| compound | space group | method | result |
|---|---|---|---|
| B3 Ba3 Cr1 O9 | R-3 | r2SCAN+U | mean Ba Bader volume 23.0 Å3; mean Cr Bader volume 7.9 Å3; mean B Bader volume 1.5 Å3; mean O Bader volume 14.4 Å3 |
| silver antimony telluride (AgSbTe2) | P4/mmm | r2SCAN+rVV10 | mean Ag Bader volume 21.1 Å3; mean Sb Bader volume 25.6 Å3; mean Te Bader volume 32.1 Å3 |
| KLiSiP2 | C2/m | r²SCAN | mean K Bader volume 23.1 Å3; mean Li Bader volume 3.3 Å3; mean Si Bader volume 10.4 Å3; mean P Bader volume 36.4 Å3 |
| BYNO (Ba2YNbO6) | C2/m | r²SCAN | mean Ba Bader volume 22.9 Å3; mean Y Bader volume 11.9 Å3; mean Nb Bader volume 8.8 Å3; mean O Bader volume 14.1 Å3 |
| Co1 Pt1 Sc2 | Fm-3m | r²SCAN | mean Sc Bader volume 10.3 Å3; mean Co Bader volume 18.6 Å3; mean Pt Bader volume 28.0 Å3 |
| Ge3 La2 Pd2 | Cmcm | r²SCAN | mean La Bader volume 21.8 Å3; mean Pd Bader volume 19.8 Å3; mean Ge Bader volume 21.7 Å3 |
| C1 Hf2 N1 | R-3m | r²SCAN | mean Hf Bader volume 11.0 Å3; mean C Bader volume 13.6 Å3; mean N Bader volume 12.6 Å3 |
| C16H14CaN2O4 | C2/c | r2SCAN+rVV10 | mean Ca Bader volume 11.8 Å3; mean C Bader volume 9.5 Å3; mean O Bader volume 16.9 Å3; mean N Bader volume 14.0 Å3; mean H Bader volume 6.5 Å3 |
| La1 Os4 Sb12 | Im-3 | r²SCAN | mean La Bader volume 23.6 Å3; mean Os Bader volume 21.7 Å3; mean Sb Bader volume 25.0 Å3 |
| Hf3 P1 Te3 | I4132 | r²SCAN | mean Hf Bader volume 14.7 Å3; mean P Bader volume 23.7 Å3; mean Te Bader volume 34.8 Å3 |
| C8H6ClN3O | P-1 | r2SCAN+rVV10 | mean C Bader volume 9.2 Å3; mean H Bader volume 5.1 Å3; mean O Bader volume 18.3 Å3; mean N Bader volume 12.8 Å3; mean Cl Bader volume 31.2 Å3 |
| Cu6 Mg1 Zn5 | Cmmm | r²SCAN | mean Mg Bader volume 5.3 Å3; mean Cu Bader volume 14.0 Å3; mean Zn Bader volume 12.9 Å3 |
| Ga4 Ni1 Sc1 | Cmcm | r²SCAN | mean Sc Bader volume 11.8 Å3; mean Ni Bader volume 14.5 Å3; mean Ga Bader volume 17.1 Å3 |
| Au3 Ba2 Sb1 | Fmmm | r²SCAN | mean Ba Bader volume 27.1 Å3; mean Au Bader volume 30.4 Å3; mean Sb Bader volume 34.6 Å3 |
| K4 P4 Si1 Sr2 | Cc | r2SCAN+rVV10 | mean K Bader volume 23.0 Å3; mean Sr Bader volume 20.9 Å3; mean Si Bader volume 10.4 Å3; mean P Bader volume 40.9 Å3 |
| Ba2 O6 Rh1 Ti1 | Fm-3m | r²SCAN | mean Ba Bader volume 20.2 Å3; mean Rh Bader volume 10.7 Å3; mean Ti Bader volume 7.0 Å3; mean O Bader volume 11.6 Å3 |